DFT results

When BaPb3O4 (I4mm) is calculated with PBEsol (remark: doubtful: it relaxed to a cell whose proportions differ from the given one's by over 8%), the wavenumber of the lowest-lying optical phonon at the Brillouin zone centre (negative if imaginary) is 57.41 cm⁻¹, the average ε∞ is 6.209, the direction-averaged n(0) is 2.492 and the ne − no is -0.202.
When Ti2Cu2InGa (P-6m2) is calculated with HSE06, the N(E) within ~0.2 eV of EF is 0.524 states/eV per atom.
When CsTlSiCl5Br (Imm2) (on the lattice of CsTlGeCl5Br) is calculated with r2SCAN+SOC, the computed smallest valence-to-conduction band gap at the same k-point is 3.181 eV.
We ran LDA on ScRhAu2 (P4/mmm, tetragonal) and found that its volume per atom is 16 A^3/atom.
When ScHfRuNi (F-43m, cubic) is calculated with MACE-MPA-0 (machine-learned potential), the volume per atom is 16 A^3/atom.
When PSF3 (Pmn21) (at 0.5 GPa) is calculated with DD-PBE0, the computed bandgap energy is 8.7 eV.
When AlInGaBAs4 (Pm, monoclinic) is calculated with vdW-DF-C09, the computed bandgap energy is 0.3 eV.
When β-tellurium trioxide (+1.6% strain along the [0001] axis, no transverse cell relaxation) is calculated with r2SCAN, the mean nearest-neighbour distance is 1.920 Å, the shortest bond length from Te to its first coordination sphere is 1.920 Å and the first-shell Te bond distance (max.) is 1.920 Å.
When Sc2CuAg (P4/mmm, tetragonal) is calculated with PBEsol (remark: without LO-TO splitting), the highest-frequency Γ mode without LO–TO splitting is 232 cm⁻¹.
When Y2Ir2Cu (Immm, orthorhombic) (fixed Y2Ir2Ag cell) is calculated with PBEsol, the ρ(300 K) is 35 μΩ cm.
We ran r2SCAN on LaZn4Ag2 (I4/mmm) and found that its basal-plane resistivity due to electron-phonon scattering at room temperature is 24.48 μΩ cm, its phonon resistivity ρph parallel to c at room temperature is 16.33 μΩ cm, its λe-ph is 0.428 and its electron mean free path at room temperature is 8.169 nm.
We ran PBEsol on Co3Ga2Ge (Cmmm) (+3.6% shear strain between [100] and [001]) and found that its N(E) within ~0.2 eV of EF is 0.488 states/eV per atom, its spin polarisation of the electronic states near the Fermi level is 37.79 %, its largest atomic spin magnetic moment is 0.532 μB, its strain energy is 4.180 meV atom⁻¹ and its shear stress component is 3.199 GPa.
We ran r2SCAN on Cu3Ga2Al (P4/mmm, tetragonal) (fixed Ni3Ga2Al cell) and found that its mean nearest-neighbour distance is 2.483 Å and its average nearest-neighbor distance at the 8-coordinate Cu site is 2.488 Å.
We ran PBEsol on Mn2Co3In (Cmmm, orthorhombic) and found that its volume per atom is 12 A^3/atom.
When ordered Hf0.75Ti0.25RhSb (P-43m, cubic) is calculated with PBEsol, the orientationally averaged effective hole mass (harmonic average) is 0.459 m₀, the GH is 67.17 GPa, the Young's modulus E in the Hill approximation is 176.2 GPa, the elastic tensor component C11 is 238.6 GPa and the elastic tensor component C12 is 115.0 GPa.
When Ir2Cu2Ag (C2/m, monoclinic) is calculated with PET-OMat-S (machine-learned potential), the incompressibility is 178 GPa.